Formula, Functional, Remark, Result
film of SiC (110) [F-43m] on rhombohedral BaSnF6 (11-20), r²SCAN+rVV10 with HSE06 band edges, -, ΔE_v (film relative to the substrate) 5.72 eV; ΔE_c (film relative to the substrate) 0.19 eV
hexagonal CuI (11-20) on tetragonal ZrO2 (001), r²SCAN+rVV10, -, interfacial work of separation 0.31 J/m^2; minimum distance across the interface d_min 1.96 Å; interface dipole 0.05 eV
PdS2 on HfS2, HSE06 with r²SCAN's spin-orbit shift, -, computed energy gap of the bottom layer 2.007 eV; computed energy gap of the top layer 2.214 eV
"film of tetragonal AgAlS2 (101) on chalcopyrite MgGeP2 (101), fit 2", r²SCAN+rVV10 with HSE06 band edges, this method missed its lab check, ΔE_v (film relative to the substrate) -0.46 eV; ΔE_c (film relative to the substrate) 0.65 eV
LaSi in contact with Si (110), r²SCAN with HSE06 band edges, this method failed its lab check, n-type SBH 0.51 eV; p-type SBH 0.61 eV
Fe(110) on Nb2O5(110) (B-type pentoxide structure), r²SCAN+rVV10, this method failed a lab check: a work of adhesion's change between two substrates, interfacial work of separation 1.62 J/m^2; work of adhesion (capped at twice the metal surface energy) 1.62 J/m^2; θ_c 115 degrees
In (101) deposited on MnP-type IrSi (010), r²SCAN+rVV10, -, interfacial work of separation 2.29 J/m^2; work of adhesion (capped at twice the metal surface energy) 1.03 J/m^2; θ_c 0 degrees; interfacial distance 2.09 Å
"crystalline W3Mo on a-HfO2, with 7 O/nm² at the interface", r²SCAN, a learned potential made the glass; this method failed its lab check, effective metal work function 4.078 eV
C-type Lu2O3 (110) on monoclinic Cu2SiS3 (010), r²SCAN+rVV10, -, interfacial work of separation 1.79 J/m^2; minimum distance across the interface d_min 1.65 Å; interface dipole -3.10 eV
Ta3Sn in contact with AlN (0001), r²SCAN with HSE06 band edges, this method failed its lab check, n-type SBH 2.42 eV; p-type SBH 3.19 eV
β′-TaRu (101) on TiSi2 (111) [Fddd], r²SCAN+rVV10, -, interfacial work of separation 3.83 J/m^2; minimum distance across the interface d_min 2.29 Å; contact potential difference (CPD) 0.09 eV
"the interface of Al(001) on GaAs(001), ending in As", HSE, an idealized interface; the same calculation in r2SCAN failed its lab check on Si and Ge, n-type Schottky barrier Φ_Bn 0.69 eV; Φ_Bp 0.66 eV